Calculated properties

Q: What does PBEsol at r2SCAN's lattice give for interstitial F next to interstitial O in diamond cubic Si in Fd-3m (charge -1, Cs symmetry, local vibrational mode: the highest of 2, an asymmetric Si-O-Si stretch)?
A: The harmonic frequency calculated in the 64-atom host supercell with one k-point is 955 cm^-1.